Calculated properties

## Cu2O(100) surface bearing 5.6 bridging OH groups per nm², representing the native oxide of copper, reaction RuO4 → RuO3* + O*, lateral cell area: 1.43 nm²
optB88-vdW//r2SCAN+rVV10 results
remark: r2SCAN+rVV10 missed its lab check on barriers; a lower path may exist; a spin crossing wasn't calculated; a structure isn't fully relaxed; its electronic state is in doubt
E_TS − E(separated reactants): -0.55 eV

## a-SiC:H (42 at.% H, Si40C44H60), reaction Si-CH3 + HF → Si-F + CH4 of one molecule with one Si-CH3 bond, attack at Si in 4-fold C coordination, breaking a typical 1.86 Å bond to C, which has 3 H and 1 Si nearest neighbors and bond angles of 107°, 113° and 114° with that bond
r2SCAN on r2SCAN+rVV10 geometries results
remark: barely checked against measurements; the glass is a bond-switching model; other bonds change too; probably about 0.2 eV too low, to judge by coupled cluster on molecules
transition-state energy relative to the gas-phase molecule and pristine glass: 1.77 eV
barrier to reaction from the molecule's energetically most favourable state beside the bond: 1.72 eV

## bare Ru(0001), reaction [C6H17N2Si]* + Ti(NMe2)4 → NMe2* + [C6H17N2Si]Ti(NMe2)3* (Ti(NMe2)4 = tetrakis(dimethylamido)titanium) at a full inhibitor layer of bis(dimethylamino)dimethylsilane (bound by SiMe2(NMe2)2 → SiC6H17N2* + ½ H2; 1.9 per nm²), less one molecule per cell,, 1.57 nm² cell
rev-vdW-DF2//r2SCAN+rVV10 results
remark: not checked against measurements; from a constrained structure, not a true saddle
E_TS − E(separated reactants): 1.60 eV
barrier height measured from the adsorbed state: 2.60 eV

## bare Cu(111) surface, reaction [C4H4N]* + Hf(NMe2)4 → NMe2* + [C4H4N]Hf(NMe2)3* (Hf(NMe2)4 = tetrakis(dimethylamido)hafnium) at a full inhibitor layer of pyrrole (bound by pyrrole → C4H4N* + ½ H2; 4.0 per nm²), lateral cell area: 1.48 nm²
optB88-vdW//r2SCAN+rVV10 results
remark: not checked against measurements
E_TS − E(separated reactants): 0.67 eV
barrier height measured from the adsorbed state: 1.73 eV

## bare W(110) surface, reaction MoOF4 → MoOF3* + F* at a full inhibitor layer of acetic acid (bound by AcOH → C2H3O2* + ½ H2; 7.4 per nm²), lateral cell area: 1.48 nm²
optB88-vdW//r2SCAN+rVV10 results
remark: not checked against measurements; an unconfirmed saddle; its electronic state is in doubt; the inhibitors move aside, over an unknown barrier; the top may be a constrained point on the way into the layer
E_TS − E(separated reactants): 0.88 eV
transition-state energy difference between the inhibited and uninhibited surfaces (inhibited − uninhibited, each at its best site): 4.43 eV

## TiN (100), bare, reaction MoF6 → MoF5* + F* at a full inhibitor layer of bis(dimethylamino)dimethylsilane (bound by SiMe2(NMe2)2 → SiC4H12N* + C2H6N*; 1.1 per nm²), less one molecule per cell,, lateral cell area: 1.78 nm²
r2SCAN+rVV10 results
remark: not checked against measurements; a higher saddle may lie on the way
E_TS − E(separated reactants): -4.92 eV
barrier height measured from the adsorbed state: 0.93 eV
transition-state energy difference between the inhibited and uninhibited surfaces (inhibited − uninhibited, each at its best site): -0.36 eV

## bare Mo(110) surface, reaction Hf(NMe2)4 → Hf(NMe2)3* + NMe2* (Hf(NMe2)4 = tetrakis(dimethylamido)hafnium) at a full inhibitor layer of acetylacetone (enol) (bound by Hacac → C5H7O2* + ½ H2; 3.3 per nm²), less one molecule per cell,, lateral cell area: 1.54 nm²
optB88-vdW//r2SCAN+rVV10 results
remark: not checked against measurements; an unconfirmed saddle
E_TS − E(separated reactants): 0.42 eV
barrier height measured from the adsorbed state: 1.41 eV
transition-state energy difference between the inhibited and uninhibited surfaces (inhibited − uninhibited, each at its best site): 3.17 eV

## amorphous Si3N4 with 4.3 NH2 and 4.3 NH per nm², reaction [C11H19O2]* + Ru(EtCp)2 → EtCp* + [C11H19O2]Ru(EtCp) (Ru(EtCp)2 = bis(ethylcyclopentadienyl)ruthenium) at a full inhibitor layer of 2,2,6,6-tetramethyl-3,5-heptanedione (enol) (bound by Hthd + NH2* → C11H19O2* + NH3; 1.7 per nm²), 1.16 nm² cell
r2SCAN+rVV10 results
remark: not checked against measurements; from a constrained structure, not a true saddle; its edge-sharing tetrahedra may be unusually reactive; one patch of a glass that a learned potential made; the slab has a lower form
E_TS − E(separated reactants): 9.81 eV
barrier height measured from the adsorbed state: 10.60 eV

## bare Co(0001), reaction Ru(EtCp)2 → C14H17Ru* + H* (by C-H scission; Ru(EtCp)2 = bis(ethylcyclopentadienyl)ruthenium) at a full inhibitor layer of butanethiol (bound by BuSH → C4H9S* + ½ H2; 6.1 per nm²), 1.47 nm² cell
rev-vdW-DF2//r2SCAN+rVV10 results
remark: not checked against measurements; a surface atom is drawn up, over an unknown barrier; from a constrained structure, not a true saddle
E_TS − E(separated reactants): 4.75 eV
barrier height measured from the adsorbed state: 5.20 eV
transition-state energy difference between the inhibited and uninhibited surfaces (inhibited − uninhibited, each at its best site): 5.13 eV

## surface-fluorinated monoclinic HfO2(-111) (F coverage: 18.3 atoms/nm²), ligand transfer F* + BCl3 → Cl* + BFCl2, which hands Cl to a top Hf atom (originally bonded to 5 F and 3 O; already with 2 Cl in place of as many F; already 2.8 Å from its original site), lateral cell area of 1.31 nm²
HSE06-D3(BJ)//r2SCAN+rVV10 results
remark: r2SCAN+rVV10 missed its lab check on barriers; a higher saddle may lie on the way; other bonds change too; the saddle covers only a later part of the step; the starting surface has a lower form; the surface is metastable, as it has a lower form
transition-state energy vs. reactants at infinite separation: -0.48 eV

## amorphous SiO2 with 4.1 OH/nm², reaction O-H* + MoOCl4 → O-MoOCl3* + HCl at a full inhibitor layer of (dimethylamino)trimethylsilane (bound by SiMe3(NMe2) + H* → SiC3H9* + C2H7N; 2.8 per nm²), lateral cell area: 1.45 nm²
r2SCAN+rVV10 results
remark: not checked against measurements; one patch of a glass that a learned potential made; the slab has a lower form
E_TS − E(separated reactants): 1.74 eV
barrier height measured from the adsorbed state: 2.24 eV
transition-state energy difference between the inhibited and uninhibited surfaces (inhibited − uninhibited, each at its best site): 2.18 eV
reaction energy to the adsorbed products, relative to the separated reactants: 0.54 eV
reaction energy to the fully separated products, referenced to the separated reactants: 0.84 eV

## amorphous Al2O3 with 7.2 OH/nm², reaction C6H4N3* + H2 → benzotriazole + H* at a full inhibitor layer of benzotriazole (bound by benzotriazole + OH* → C6H4N3* + H2O; 3.6 per nm²), lateral cell area: 1.11 nm²
HSE06-D3(BJ)//r2SCAN+rVV10 results
remark: r2SCAN+rVV10 missed its lab check on layers' densities and losses; one patch of a glass that a learned potential made; other bonds change too; the slab has a lower form
E_TS − E(separated reactants): 1.40 eV
reaction energy to the adsorbed products, relative to the separated reactants: 0.33 eV
reaction energy to the fully separated products, referenced to the separated reactants: 1.78 eV
energy required to desorb the gaseous product: 1.45 eV